Computed values

formula & system & functional & result \\
\hline
gaseous Y(iPr-fmd) & name: (N,N'-diisopropylformamidinato)yttrium & ωB97X-D3(BJ) & distance between the central Y atom and a coordinating N atom 2.276 angstrom; angle N-Y-N 60 deg \\
gaseous Y(NHMe)3 & - & PBE0-D3(BJ) & central-atom-to-ligand Y-N distance 2.150 angstrom; partial charge on the central Y from IAO population analysis 1.31 e; net atomic charge of the central yttrium atom by Bader partitioning 2.10 e \\
gaseous Y(NMe2)3 & - & PBE0-D3(BJ) & central-atom-to-ligand Y-N distance 2.154 angstrom; partial charge on the central Y from IAO population analysis 1.27 e; net atomic charge of the central yttrium atom by Bader partitioning 2.08 e \\
gaseous Y(NH2)3 & name: triamidoyttrium & ωB97X-D3(BJ) & distance between the central Y atom and a coordinating N atom 2.161 angstrom; angle N-Y-N 120 deg \\